formula	symmetry	theory	remark	energy per atom referenced to the P2/m-ordered phase with 46% unlike pairs [meV per atom]
K2SnHfSe4	Imma	DFT (LDA)	doubtful: it includes the strain energy of another functional's geometry	11.24